Simulation summary

a regular Si-Si bond with added H and OH near the interface of nitrided SiO2 on Si(001) (Si side of interface 1, d = 1.2 Å) was studied in DFT-r2SCAN (remark: one site in one model; a lower structure may be missing; not checked against measurements), where its binding energy (positive if bound) relative to a free H atom and a free OH radical (charge 0 before and after) equals 6.03 eV, its binding energy (positive if bound) relative to a free H atom and a free OH radical (Fermi level at the VBM of Si) equals 6.03 eV, its binding energy (positive if bound) relative to a free H atom and a free OH radical (Fermi level at mid-gap of Si) equals 6.03 eV and its binding energy (positive if bound) relative to a free H atom and a free OH radical (Fermi level at the CBM of Si) equals 6.03 eV.